Computed values

## a-SiO2 with OH coverage of 4.1 nm⁻², C atom (in C3H6O; bonded to 3 H and C; C-C 1.52 Å) of reacted acetone (inserted into a surface Si-O bond), surface coverage 0.69 nm⁻²
r2SCAN ΔSCF on r2SCAN+rVV10 geometries results
remark: its lab check passed, but had no case like this; one small patch, and a learned potential made the glass; the surface is metastable, as it has a lower form; other products may be lower
C 1s core-level binding energy (CLBE, from the surface's pre-adsorption vacuum level, aligned to one measured peak): 290.78 eV

## adsorbate-free Ir (111) facet, C atom (in C2H6Ga; bonded to 3 H and Ga; one of 2 alike) of the adsorbed product of the step GaMe3 → GaMe2* + Me*, surface coverage 0.98 nm⁻²
RPBE ΔSCF on r2SCAN+rVV10 geometries results
remark: its lab check passed, but had no case like this; the product may have lower forms
binding energy Eb of the carbon 1s level with respect to the Fermi energy after calibration to one experimental line: 282.76 eV

## monoclinic HfO2(-111) fluorinated to 18.3 F atoms/nm², C atom (bonded to H and 2 C; one of 3 alike) of intact adsorbed pyridine, surface coverage 0.76 nm⁻²
r2SCAN ΔSCF on r2SCAN+rVV10 geometries results
remark: its lab check passed, but had no case like this; the surface is metastable, as it has a lower form; a bond of the surface opens
C 1s core-level binding energy (CLBE, from the surface's pre-adsorption vacuum level, aligned to one measured peak): 291.40 eV

## bare non-crystalline InGaZnO4, C atom (in CH3; bonded to 3 H, and to O of the surface) of reacted AlMe2Cl (split into CH3AlCl (on O) and CH3 (on O)), surface coverage 0.86 nm⁻²
r2SCAN ΔSCF on r2SCAN+rVV10 geometries results
remark: its lab check passed, but had no case like this; one small patch, and a learned potential made the glass; other products may be lower
C 1s core-level binding energy (CLBE, from the surface's pre-adsorption vacuum level, aligned to one measured peak): 292.57 eV

## a-Al2O3 with OH coverage of 7.2 nm⁻², C atom (in C8H25MoN4; bonded to 3 H and N; one of 8 alike) of reacted Mo(NMe2)4 (turned into C8H25MoN4 (with H from the slab, on O)), surface coverage 0.90 nm⁻²
r2SCAN ΔSCF on r2SCAN+rVV10 geometries results
remark: its lab check passed, but had no case like this; one small patch, and a learned potential made the glass; the surface is metastable, as it has a lower form; other products may be lower
C 1s core-level binding energy (CLBE, from the surface's pre-adsorption vacuum level, aligned to one measured peak): 291.25 eV

## O(2×1)/Mo(110) with threefold-hollow adsorption at θ_O = 0.5, C atom (bonded to 3 H and Ga; one of 2 alike) of intact adsorbed GaMe3, surface coverage 0.89 nm⁻²
r2SCAN ΔSCF on r2SCAN+rVV10 geometries results
remark: its lab check passed, but had no case like this; at best metastable, as a reacted form is lower
binding energy Eb of the carbon 1s level with respect to the Fermi energy after calibration to one experimental line: 283.38 eV

## O(2×2)/Ru(0001) surface with hcp-site O at 1/4 ML coverage, C atom (bonded to 2 H and 2 C; 1.9 Å above the adsorbate-free surface's top heavy atom) of intact adsorbed butanal, surface coverage 0.99 nm⁻²
r2SCAN ΔSCF on r2SCAN+rVV10 geometries results
remark: its lab check passed, but had no case like this
binding energy Eb of the carbon 1s level with respect to the Fermi energy after calibration to one experimental line: 284.23 eV

## H-covered Si(100)-p(2×1) with all dimers doubly occupied (one H per dimer Si), C atom (in C6H15O3Si; bonded to 3 H and C; one of 3 alike) of the adsorbed product of the step Si-H* + Si(OEt)4 → Si-Si(OEt)3* + EtOH, surface coverage 0.85 nm⁻²
PBEsol ΔSCF on r2SCAN+rVV10 geometries results
remark: its lab check passed, but had no case like this; the product may have lower forms
C 1s core-level binding energy (CLBE, from the surface's pre-adsorption vacuum level, aligned to one measured peak): 289.79 eV

## gaseous acetaldehyde (MeCHO), C atom (bonded to 3 H and C), isolated gas-phase molecule
RPBE ΔSCF on r2SCAN+rVV10 geometries results
binding energy Eb of the carbon 1s level with respect to the vacuum level on a scale anchored to one measured peak: 291.42 eV
C 1s binding energy shift relative to C bonded to 4 H in gas-phase CH4: 0.58 eV

## bare W(110), C atom (in C8H23N4Ti; bonded to 2 H and N, and to 3 W of the surface; one of 2 alike) of reacted Ti(NMe2)4 (split into C8H23N4Ti (on W) and H (on W)), coverage 0.88 per nm²
PBEsol ΔSCF on r2SCAN+rVV10 geometries results
remark: its lab check passed, but had no case like this; other products may be lower
binding energy Eb of the carbon 1s level with respect to the Fermi energy after calibration to one experimental line: 285.54 eV

## clean (100) surface of TiN, C atom (in CHO2; bonded to H and 2 O) of reacted HCOOH (split into CHO2 (on Ti) and H (on N)), surface coverage 0.86 nm⁻²
r2SCAN ΔSCF on r2SCAN+rVV10 geometries results
remark: its lab check passed, but had no case like this; other products may be lower
binding energy Eb of the carbon 1s level with respect to the Fermi energy after calibration to one experimental line: 287.52 eV